## AlCl3* → AlCl2* + Cl* over Al-terminated Al3Ta(110) in the presence of 8.6 CH3 per nm², 1.4 nm² of surface per periodic cell
RPBE//rev-vdW-DF2 results
remark: the layer has a lower arrangement that the search missed; no saddle was found on the path; it binds differently on the clean surface
energy of the proposed path's top less that on the clean surface, both relative to the gas: 4.04 eV

## CoH(PF3)4* → Co(PF3)4* + H* on Si-precovered Co/Si-terminated CoSi(100) (12.8 Si/nm²), 1.56 nm² of surface per periodic cell
r2SCAN+rVV10//rev-vdW-DF2 results
remark: the same calculation in rev-vdW-DF2 missed its lab check on clean surfaces' barriers; no saddle was found on the path; the slab's lower magnetic state isn't used; the clean surface's cell may differ in width; the clean surface's value is doubtful
energy of the proposed path's top less that on the clean surface, both relative to the gas: 0.52 eV

## decomposition of CO* into C* and O* over Mo(321) with a pre-existing adlayer of 9.0 CO/nm², 1.11 nm² of surface per periodic cell
rev-vdW-DF2 results
remark: this method missed its lab check on clean surfaces' barriers; the layer has a lower arrangement that the search missed; the surface itself rearranges; counts from the reactant's rearranged layer; the search may have missed a lower arrangement of the layer; no saddle was found on the path
energy of the proposed path's top less that on the clean surface, both relative to the gas: 0.41 eV